DFT results

Within EAM (force field), Zr₄Mo₅Fe₃ [C2/m, monoclinic] is found to have a lowest optical phonon at the zone centre (negative if imaginary) of 98.77 cm⁻¹. Within r2SCAN+D4, In₂PAs [P4̄m2, tetragonal] is found to have a lowest optical phonon at the zone centre (negative if imaginary) of 63.37 cm⁻¹. Within PET-OMat-S (machine-learned potential), Pt4Co2Ge3 [Amm2] is found to have a lowest optical phonon at the zone centre (negative if imaginary) of 50.11 cm⁻¹. orthorhombic tridymite (silicon dioxide) [C222₁, orthorhombic] ((001) biaxial strain, ε_∥ = +2%, ε_⊥ = 0) was studied in PET-OMAD-S (machine-learned potential), where its lowest optical phonon at the zone centre (negative if imaginary) equals 40.27 cm⁻¹. Within PET-MAD-S 1.6 (machine-learned potential), TiRuCN [R3m, rhombohedral] is found to have a lowest optical phonon at the zone centre (negative if imaginary) of 127.5 cm⁻¹. SrAl2HfO6 [P4/mmm] was studied in MACE-MPA-0 (machine-learned potential), where its lowest optical phonon at the zone centre (negative if imaginary) equals -180.2 cm⁻¹. LaMn₃Si₂ [P6/mmm, hexagonal] was studied in SevenNet-l3i5 (machine-learned potential), where its lowest optical phonon at the zone centre (negative if imaginary) equals 65.18 cm⁻¹. Within SevenNet-l3i5 (machine-learned potential), Pt2BC2 [I4/mmm] is found to have a lowest optical phonon at the zone centre (negative if imaginary) of -361.3 cm⁻¹. HfCoVSi₂ [I4̄m2, tetragonal] was studied in SevenNet-0 (machine-learned potential), where its lowest optical phonon at the zone centre (negative if imaginary) equals 101.8 cm⁻¹. HfTiS4 [P2/m] was studied in PBE+D3(BJ), where its lowest optical phonon at the zone centre (negative if imaginary) equals -77.33 cm⁻¹. ZrWS₂ [Pmm2, orthorhombic] was studied in PET-MAD-S 1.6 (machine-learned potential), where its lowest optical phonon at the zone centre (negative if imaginary) equals 95.95 cm⁻¹. ScBN₂ [R3̄m, rhombohedral] was studied in SevenNet-0 (machine-learned potential), where its lowest optical phonon at the zone centre (negative if imaginary) equals -870.8 cm⁻¹.